DFT results

Q: What does RS-DDH give for RbSnGaF<sub>6</sub> in P1 (on the lattice of RbSnAlF6)?
A: The calculated VBM–CBM gap is 7.53 eV.

Q: What does GW (G0W0 from r²SCAN) give for SrInGaSnO6 in R3 (on the lattice of SrAlInSnO6)?
A: The calculated VBM–CBM gap is 3.76 eV.

Q: What does r²SCAN+rVV10 give for In5GaAs2P2Sb2 in C2?
A: The calculated VBM–CBM gap is 0.23 eV.

Task: estimate the r²SCAN+D3(BJ) result for ZrPtSTeSe<sub>2</sub> in Cm.
Answer: calculated VBM–CBM gap 0.00 eV

Q: What does HSE give for Pd2PtSn in P4/mmm (-3% biaxial strain in the (001) plane)?
A: The calculated VBM–CBM gap is 0.00 eV.

Q: What does HSE give for Rb<sub>2</sub>PbCd<sub>2</sub>Se<sub>4</sub> in C2/m (+1% uniaxial strain along [010])?
A: The calculated VBM–CBM gap is 2.04 eV.

Task: estimate the LDA (VWN) result for CuMg<sub>2</sub>AlS<sub>4</sub> in I-42m.
Answer: calculated VBM–CBM gap 1.99 eV

Q: What does HSE give for CaMgAg<sub>2</sub> in C2/m?
A: The calculated VBM–CBM gap is 0.00 eV.

Q: What does GGA-PBEsol give for Al<sub>2</sub>NP in R3m (at 10 GPa)?
A: The calculated VBM–CBM gap is 0.00 eV.

Q: What does MS-B86bl give for ZrFeRhGa in F-43m?
A: The calculated VBM–CBM gap is 0.18 eV.

Q: What does HISS give for Cu<sub>3</sub>RhAl<sub>4</sub> in Im-3m?
A: The calculated VBM–CBM gap is 0.00 eV.

Task: estimate the PBE0 result for Rb<sub>2</sub>Pt in Fm-3m (on the lattice of K2Pt).
Answer: calculated VBM–CBM gap 2.98 eV

Task: estimate the GGA-PBEsol result for RbIn<sub>2</sub>TlSe<sub>4</sub> in P-6m2 (-2% biaxial strain in the (10-10) plane).
Answer: calculated VBM–CBM gap 0.38 eV

Q: What does HSE12s give for YCdCu in I4mm?
A: The calculated VBM–CBM gap is 0.00 eV.

Q: What does HSE give for YNi<sub>4</sub>Si in Cmmm?
A: The calculated VBM–CBM gap is 0.00 eV.

Task: estimate the HSE result for ordered Ba<sub>2</sub>Mg<sub>0.5</sub>Cd<sub>0.5</sub> in P4/mmm.
Answer: calculated VBM–CBM gap 0.00 eV